Simulation summary

Within r2SCAN, intermetallic V2Ru3Ir3 (Pm, monoclinic) is found to have a V/N of 14 Å3/atom.